Simulation summary

Crystal	Case	Theory	Remark	Bader charge of the reacting H atom at the transition state [e]	Bader charge of the reacting Ta atom at the transition state [e]
a-Si3N4 with 4.3 NH2/nm² and 4.3 NH/nm²	reaction N-H* + Ta(NtBu)(NMe2)3 → N-Ta(NHtBu)(NMe2)3* (Ta(NtBu)(NMe2)3 = (tert-butylimido)tris(dimethylamido)tantalum), surface cell area 1.16 nm²	r2SCAN+rVV10	one patch of a glass that a learned potential made; the slab has a lower form	0.48	2.59